Os2TaAl (211) surface (Fm-3m) by r2SCAN+rVV10 -> surface energy 3.88 J/m^2